Simulation summary

Calculations on Mg1 P2 Pd5 Y1 (space group P4/mmm) with WC yield a density of states within about 0.4 eV of the Fermi level of 0.268 states/eV per atom.
With HISS, we obtain for a (110)-oriented surface of Br6 Li2 U1 (space group C2/m) (film 11.3 angstroms in thickness) a net magnetic moment of 0.22 μB/atom.